Computed values

At the r²SCAN+rVV10 level, a Cl atom (bonded to Ti, and to Ti of the surface; accepting an H bond from O; one of 2 alike) of intact adsorbed TiCl4 on hydroxylated anatase TiO2(001), with 4.7 terminal OH per nm² (coverage 0.78 per nm²) (remark: the real surface's full reconstruction is left out; a bond of the surface opens) shows a r(Cl-Ti) of 2.36 Å, a bond length between adsorbate Cl and surface Ti of 2.62 Å, a r(H···A) as hydrogen-bond acceptor from O–H of 2.51 Å and a vertical distance above the highest heavy atom of the adsorbate-free surface of 0.9 Å.